Calculated properties

[DD-PBE0] self-trapped holes (a peroxide at charge +2) in amorphous InGaZnO4 (cooled at 3 K/ps), on atoms within a few Å of an O site at the top of the valence band, originally bonded to Ga at 1.82 Å, Zn at 1.98 Å, Zn at 2.02 Å, Zn at 2.11 Å, Fermi level at the conduction band minimum, against the perfect film (remark: a learned potential made the glass; not checked against measurements, and a related check on crystals missed; one site in one model): E^f (q = +2) = 4.12 eV
[RPBE//rev-vdW-DF2] surface reaction cyclo[C(CH₂CH₃)CH₂CH₂CHCHCH](ads) → cyclo[C(CH₂CH₃)CH₂CHCHCHCH](ads) + H(ads) on Mo(321): E_TS − E_IS, with the adsorbed reactant as initial state = 0.58 eV, transition-state energy relative to the gas-phase reactant = -0.56 eV
[transition-state theory on HSE06-D3(BJ)//r2SCAN+rVV10] single-silanol-terminated (101) surface of α-cristobalite SiO₂ with a hydroxyl density of 4.9 nm⁻², etch step (*O)3SiF + H2O(g) + H2O(g) → (*O)2SiF(OH) + *OH + H2O(g) (H2O breaking the Si-O back bond, with a second H2O as the proton's relay), simulation box with 1.63 nm² in-plane area (remark: r2SCAN+rVV10 missed its lab check on barriers; the products lie above the transition state): log10(k/s⁻¹) for barrier crossing from the adsorbed state at 25 °C = -12.6, log10(k/s⁻¹) for barrier crossing from the adsorbed state at 250 °C = -2.6, log10(k/s⁻¹) for barrier crossing from the adsorbed state at 600 °C = 2.6
[HISS] N_O in amorphous In-Zn oxide (In:Zn = 1:2) (remark: a learned potential made the glass; not checked against measurements, and a related check on crystals missed; a single hole may be bound too weakly): site-to-site standard deviation of the +1/0 thermodynamic transition level = 0.42 eV, site-to-site standard deviation of the 0/-1 thermodynamic transition level = 0.38 eV, RMS deviation of E(+1/0) − E_V from its site average = 0.43 eV, RMS deviation of E(0/-1) − E_V from its site average = 0.42 eV
[r2SCAN+rVV10] unmodified α-Al₂O₃(0001) surface, reaction Al(SCH3)* + CH3SH(g) → Al(SCH3)2* + H* (on O) at a top Al atom (originally bonded to 3 O), periodic surface cell, 1.37 nm² in area (remark: not checked against measurements): ΔE_rxn for the ligand-uptake step = -2.15 eV
[ωB97M-V//ωB97X-D3(BJ)] gaseous BHMeCl, name: chloro(methyl)borane: energy change of the cation on relaxation from the neutral geometry = -0.28 eV
[r2SCAN+rVV10] amorphous WO₃ with an OH density of 4.1 nm⁻², as a model of native W oxide, reaction O-[C5H13O2Si]* + Hf(NMe2)4 → O-Hf(NMe2)3* + [C5H13O2Si]NMe2 (Hf(NMe2)4 = tetrakis(dimethylamido)hafnium) at a full inhibitor layer of trimethoxy(propyl)silane (bound by Si(nPr)(OMe)3 + H* → SiC5H13O2* + CH4O; 2.0 per nm²), less one molecule per cell,, 1.46 nm² of surface per supercell (remark: not checked against measurements; one patch of a glass that a learned potential made): E(adsorbed products) − E(separated reactants) = -0.56 eV
[ωB97M-V//ωB97X-D3(BJ)] gas-phase dissociation P(vinyl)⁺ (rearranged) → P + C2H3⁺ (remark: not checked against measurements): ΔE_diss(0 K) = 3.50 eV
[harmonic transition-state theory on RPBE//rev-vdW-DF2] reaction Mo(N(CH3)2)2(NH3)* → Mo(N(CH3)2)(NH3)* + N(CH3)2* on Mo/N-terminated β-Mo2N(001): log10 of the forward rate constant in s⁻¹ at 200 °C = 1.6, log10 of the forward rate constant in s⁻¹ at 300 °C = 3.7, log10 of the forward rate constant in s⁻¹ at 400 °C = 5.1, log10(k_rev/s⁻¹) at 300 °C, per site at unit coverages = 8.7
[r2SCAN + Landauer transport] Cu substituting for Al at the (211) twin boundary in θ-CuAl2, areal solute density 1.36 atoms/nm² (remark: this method missed its lab check on pure metals' clean boundaries; may include another fault beside the boundary; may not be converged): solute contribution to the specific grain boundary resistance = 0.083 fΩ m², RA = 0.997 fΩ m², ⟨R⟩, average electron reflection probability = 48.7 %, Landauer conductance divided by cross-sectional area = 0.4883 ×10¹⁵ S/m²
[PBEsol (partly with r2SCAN force constants) + T-matrix and Boltzmann transport] monoclinic gallia, carbon dopant on an oxygen site (CO), threefold (two tetrahedral Ga neighbors) O site, neutral, C relaxed off the site, 1e20 defects/cm³, 300 K, relaxation-time approximation (remark: the same calculation in r2SCAN missed its lab check): frequency up to which the spectral thermal conductivity integrates to 50% of κ_lat = 2.1 THz, cutoff phonon mean free path for 50% accumulation of κ_lat = 82 nm
[PBEsol (partly with r2SCAN force constants) + T-matrix and Boltzmann transport] monoclinic hafnium dioxide [P2₁/c], lithium dopant on a hafnium site (LiHf), 1×10²⁰ cm⁻³ of defects in the -3 charge state, neglecting phonon-carrier scattering (remark: the same calculation in r2SCAN missed its lab check on dopants that give free carriers; the host's anharmonic force constants fit less well than usual; rough, as an atom is too loosely held to be harmonic): mean inverse phonon lifetime at 1.5 THz from the defect mass difference alone = 0.94 ns⁻¹, mean inverse phonon lifetime at 2 THz from the defect mass difference alone = 2.8 ns⁻¹, mean inverse phonon lifetime at 3 THz from the defect mass difference alone = 14 ns⁻¹, mean inverse phonon lifetime at 4 THz from the defect mass difference alone = 39 ns⁻¹, mean inverse phonon lifetime at 6 THz from the defect mass difference alone = 52 ns⁻¹, mean inverse phonon lifetime at 8 THz from the defect mass difference alone = 15 ns⁻¹
[ωB97M-V//r2SCAN+rVV10] Si(100) (2×1) reconstructed surface with every dimer atom capped by one H, reaction Si-H* + RuCpEt(CO)2 → Si-RuEt(CO)2* + CpH (RuCpEt(CO)2 = dicarbonyl(cyclopentadienyl)(ethyl)ruthenium), 1.18 nm² of surface per supercell (remark: r2SCAN+rVV10 missed its lab check on barriers): barrier height measured from the adsorbed state = 2.19 eV, TS energy relative to separated reactants = 1.57 eV
[r2SCAN+rVV10] cluster of 3 Rh atoms on the clean rutile TiO₂(110) surface, lowest-energy 3D or upright configuration (remark: depends on the slab's thickness): smallest Rh-Rh separation within the cluster = 2.40 angstrom, nearest-neighbour distance to surface O = 2.08 angstrom, cluster net charge from Bader analysis = 0.45 e, net spin magnetisation of the cluster by Hirshfeld partitioning = 2.9 Bohr magnetons, E_adh (vs. isolated cluster at its as-adsorbed geometry, positive if bound) = 4.14 eV
[rev-vdW-DF2] CF₂(ads) on clean Cu(100), 0.99 intact molecules per nm²: shortest C(adsorbate)-Cu(surface) bond length = 2.00 angstrom
[HSE06 ΔSCF on r2SCAN+rVV10 geometries] clean monoclinic ZrO₂(-111) surface, surface Zr atom (bonded to 6 O, and to N of the adsorbate; 1.3 Å below the adsorbate-free surface's top heavy atom; one of 2 alike) beside reacted SiMe3(NHSiMe3) (split into C3H9Si (on O) and C3H10NSi (on Zr)), surface coverage 0.75 nm⁻² (remark: its lab check passed, but had no case like this; other products may be lower; less sure for a transition metal in a compound): zirconium 3d5/2 core-electron binding energy shift (ΔCEBE) from the same level in the substrate = -0.06 eV